DFT results

NiCuAl (110) in I4mm, no. 107, film 8.2 angstroms in thickness by PBEsol → surface energy 1.66 J/m²
ordered Zr$_{0.5}$Ti$_{0.5}$Si$_{2}$ (110) in F222, no. 22, film 8.6 angstroms in thickness by r²SCAN → surface energy 2.05 J/m²
AuGaAl in P4mm by PBEsol → formation energy -0.19 eV per atom
Al$_{5}$InP$_{2}$As$_{3}$Sb in P1, no. 1 by PBE → Vickers hardness (empirical estimate) 5.444 GPa, longitudinal speed of sound in a polycrystal 5.499 km/s, transverse speed of sound in a polycrystal 3.110 km/s, elastic Debye temperature 354.9 K
InTe, substitutional Sb impurity at the Te site (Sb$_\text{Te}$) in a sheet, substituted fraction x = 1/18 by r²SCAN → electron affinity 5.13 eV
BN in P$\bar{6}$m2, no. 187, two-dimensional structure, 5-layer by r²SCAN+rVV10 → electron effective mass 0.51 electron masses
ScInAlN$_{3}$ in P3m1, no. 156, substitutional Pb impurity at the In site (Pb$_\text{In}$), -1.5% biaxial strain in the (0001) plane, 1/4 doping by PBEsol → lattice constant a 3.075 Å, lattice constant c 7.783 Å, mean distance from the doped site to its 6 nearest neighbours 2.359 Å, change in volume per atom 1.555 %
ordered Zr$_{0.5}$Ti$_{0.5}$N in R$\bar{3}$m, no. 166 by PBEsol → lattice constant a 3.106 Å, lattice constant c 15.15 Å
MgAl$_{2}$S$_{2}$Se$_{2}$ in R$\bar{3}$m, no. 166, at a (0001) biaxial strain of -2.4%, indices referred to the ordered structure's axes by HSE06 → computed widest gap near the Fermi level 3.206 eV, computed gap between filled and empty levels 3.206 eV
Li$_{2}$VO$_{3}$ (010) in Cc, no. 9, film 8.5 angstroms in thickness by PBE → electron affinity 4.53 eV
La$_{4}$Te$_{3}$SO$_{4}$ in Cm, no. 8 by MACE-MPA-0 (machine-learned potential) → bulk modulus 73 GPa
AlB2-type ScB$_{2}$ by r²SCAN → density of states within about 0.2 eV of the Fermi level 0.273 states/eV per atom, mean Fermi velocity 6.379 10⁵ m/s
CuZr$_{2}$ (110) in C2/m, no. 12, film 12.0 angstroms in thickness by r²SCAN+D3(BJ)-ATM (remark: doubtful: it includes the strain energy of another functional's geometry) → surface energy 2.05 J/m²
ordered Sb$_{2}$S$_{1.5}$Te$_{1.5}$ in Cm, no. 8, two-dimensional structure, 1 ML by HSE06@PBE → computed smallest direct gap 1.296 eV
MgSn2ZnO4 in P4/mmm by MACE-MPA-0 (machine-learned potential) (remark: doubtful: the cell and its end members may not have kept one structure) → energy of mixing from Mg3ZnO4 and Sn3ZnO4 in the Pm-3m structure 159.4 meV/atom
SrAlSn in P63/mmc by LAK → computed band gap 0.00 eV
antifluorite Li$_{2}$Se, substitutional Cl impurity at the Se site (Cl$_\text{Se}$), substituted fraction x = 1/16 by PBE → substitution energy 1.29 eV
Rb$_{2}$Pb$_{2}$Sn$_{2}$O$_{7}$ in P$\bar{3}$, no. 147 by PBE (remark: doubtful) → hole mass (harmonic mean over directions) 2.942 m_e
AcN in P6$_{3}$mc, no. 186, substitutional O impurity at the N site (O$_\text{N}$), substituted fraction x = 1/24 by r²SCAN+D3(BJ) (remark: doubtful: it includes the strain energy of another functional's geometry) → substitution energy -3.30 eV
Mg$_{3}$Sn in Cmmm, no. 65 by PET-OMat-S (machine-learned potential) → shear modulus (Hill average) 23.86 GPa, Young's modulus (Hill average) 60.83 GPa, highest zone-centre vibration of the computed cell 258.7 cm⁻¹
ScSbSeTe$_{2}$ in R3m, no. 160, two-dimensional structure, 1 ML by PBE+D3(BJ) (remark: doubtful) → electron effective mass 0.58 electron masses
BiSbSeTe$_{2}$, substitutional Zn impurity at the Bi site (Zn$_\text{Bi}$) in a sheet, substituted fraction x = 1/4 by PBE → lattice constant a 4.267 Å, lattice constant b 7.364 Å, height between the outermost atoms 7.277 Å, mean distance from the doped site to its 6 nearest neighbours 3.069 Å, change in area per atom -1.328 %
ordered SnSi$_{1.5}$Ge$_{1.5}$C (11$\bar{2}$0) in R3m, no. 160, film 7.5 angstroms in thickness by r²SCAN → electron affinity 4.52 eV
ordered W$_{0.5}$Mo$_{0.5}$ (010) in Cmmm, no. 65, film 4.4 angstroms in thickness by LDA (VWN) (remark: doubtful: it includes the strain energy of another functional's geometry) → surface energy 3.30 J/m²
K$_{2}$Na$_{2}$AsCl in Pmn2$_{1}$, no. 31 by PBEsol → formation energy -0.82 eV per atom
NaLiGaH$_{2}$, thin (110)-oriented layer, thickness ≈ 8 Å, indices referred to the ordered cell by PBE → work function 2.22 eV
In4AlPAs4 in Cm by PBE → lattice constant a 7.409 Å, lattice constant b 4.278 Å, lattice constant c 17.65 Å
GeSe$_{2}$ (100) in Fdd2, no. 43, film 6.9 angstroms in thickness by PBE → mean distance to the nearest neighbour 2.353 Å, distance between the film's outermost nuclei 6.163 Å, shortest distance between two atoms 2.288 Å
WSSe, substitutional P impurity at the S site (P$_\text{S}$) in a sheet, substituted fraction x = 1/12 by revTPSS → net spin moment of the cell 0.998 μB, largest spin moment on one atom 0.165 μB
IrPtGe$_{2}$ (010) in Pmn2$_{1}$, no. 31, film 11.0 angstroms in thickness by LDA → mean distance to the nearest neighbour 2.449 Å, distance between the film's outermost nuclei 10.02 Å, shortest distance between two atoms 2.421 Å
In$_{2}$NbVO$_{6}$ in R$\bar{3}$, no. 148 by PET-OMat-S (machine-learned potential) (remark: doubtful: it relaxed to a cell whose proportions differ from the given one's by over 8%) → shear modulus (Hill average) 50.95 GPa, Young's modulus (Hill average) 132.9 GPa, highest zone-centre vibration of the computed cell 543.6 cm⁻¹, energy of mixing from InVO3 and InNbO3 in the R3c structure 106.2 meV/atom
ordered W$_{0.5}$Mo$_{0.5}$SSe in P$\bar{6}$m2, no. 187, neutral Mo-site vacancy (V$_\text{Mo}$), 24-site supercell by PBE+D3(BJ) (remark: doubtful: the moment doesn't fit the electron count, so bands are partly filled on this k-mesh) → computed gap between filled and empty levels 0.000 eV